rhombohedral iron carbide (R-3c), spin-parallel state by AM05 -> N(E) within ~0.2 eV of E_F 0.845 states/eV per atom, spin polarization P close to the Fermi level -42.28 %, largest atomic spin magnetic moment 1.579 Bohr magnetons
tetragonal Pt5CuP (P4/mmm) by HSE06 -> N(E) within ~0.2 eV of E_F 0.502 states/eV per atom
orthorhombic Sn2LaPt (Cmcm) by r2SCAN+SOC -> N(E) within ~0.2 eV of E_F 0.365 states/eV per atom
tetragonal SrCo4P3 (P4/mmm) by optB86b-vdW -> N(E) within ~0.2 eV of E_F 0.466 states/eV per atom
FePt3 (I4/mmm) by LDA -> N(E) within ~0.2 eV of E_F 1.170 states/eV per atom, average Fermi velocity 2.821 10⁵ m/s, spin polarization P close to the Fermi level -8.48 %, largest atomic spin magnetic moment 2.985 Bohr magnetons, MAE per atom (> 0 for easy axis) -0.243 meV/atom, uniaxial magnetocrystalline anisotropy constant K_u (positive for easy axis) -2.785 MJ/m³; vs experimental value: FePt3 (chemically disordered, Fm-3m): magnetic anisotropy constant 0.006 MJ/m³ (film, uniaxial Ku, disordered by ion irradiation); FePt3 (phase not stated): ordered moment 3.3 μB (for Fe)
trigonal HfWNbC3 (P3m1), in the unit cell of TiWNbC3 by r²SCAN -> N(E) within ~0.2 eV of E_F 0.317 states/eV per atom
rhombohedral Pt2Ge3Se5 (R-3m), at 12 gigapascals by AM05 (remark: doubtful) -> N(E) within ~0.2 eV of E_F 0.392 states/eV per atom
orthorhombic Tl3GaAlSb5 (Imm2), in the unit cell of In3GaAlSb5 by OFR2 -> N(E) within ~0.2 eV of E_F 0.043 states/eV per atom
rhombohedral GaBSb2 (R3m) by r²SCAN -> N(E) within ~0.2 eV of E_F 0.031 states/eV per atom, Hill shear modulus 47.62 GPa, E_Hill 116.4 GPa, second-order elastic constant C11 133.1 GPa, second-order elastic constant C12 35.52 GPa, second-order elastic constant C13 31.85 GPa
cubic NbSb (P2_13) by optB88-vdW -> N(E) within ~0.2 eV of E_F 0.785 states/eV per atom
tetragonal SnHgZnTe3 (I4mm), at 1 gigapascals by PBEsol -> N(E) within ~0.2 eV of E_F 0.354 states/eV per atom
trigonal InAl2N2P (P3m1) by revTPSS -> N(E) within ~0.2 eV of E_F 0.071 states/eV per atom
trigonal InBAs2 (P3m1), in the unit cell of InBP2 by SOGGA11 -> N(E) within ~0.2 eV of E_F 0.287 states/eV per atom
orthorhombic Sc4CoGa3 (Pmm2) by BEEF-vdW -> N(E) within ~0.2 eV of E_F 0.805 states/eV per atom
monoclinic Ta2Se3 (P2_1/m) by PBEsol -> N(E) within ~0.2 eV of E_F 0.380 states/eV per atom
YCo2Ge2 (I4/mmm) by MGGAC -> N(E) within ~0.2 eV of E_F 0.420 states/eV per atom
rhombohedral CaTcF6 (R-3), ε_biax = -2% in the (0001) plane by PBEsol (remark: doubtful: the average over energy may be far from the value at the Fermi level itself, and can even change the other way) -> N(E) within ~0.2 eV of E_F 1.867 states/eV per atom
cubic molybdenum trichloride (Pm-3m) by r2SCAN+SOC -> N(E) within ~0.2 eV of E_F 1.135 states/eV per atom
hexagonal ZrNi2Zn3 (P6/mmm) by SCAN (remark: doubtful: the average over energy may be far from the value at the Fermi level itself, and can even change the other way) -> N(E) within ~0.2 eV of E_F 0.652 states/eV per atom
orthorhombic MnPt5 (Cmmm) by LDA -> N(E) within ~0.2 eV of E_F 1.129 states/eV per atom, spin polarization P close to the Fermi level 26.05 %, largest atomic spin magnetic moment 3.446 Bohr magnetons
tetragonal NiBiNO (P4/nmm), at 12 gigapascals by rSCAN -> N(E) within ~0.2 eV of E_F 0.215 states/eV per atom
T′-lanthanum cuprate, strained +1.8% in shear between [001] and [110] by mBEEF -> N(E) within ~0.2 eV of E_F 0.107 states/eV per atom, ΔE vs. the undeformed cell 0.545 meV/atom, shear stress 0.683 GPa
Pd5In (Cmmm), +3.6% shear strain between [010] and [100] by vdW-DF-cx -> N(E) within ~0.2 eV of E_F 0.892 states/eV per atom
tetragonal Nb2TiMo (P4/mmm), uniaxial strain ε = +1% along [001] by HSE06 -> N(E) within ~0.2 eV of E_F 0.934 states/eV per atom, average Fermi velocity 5.149 10⁵ m/s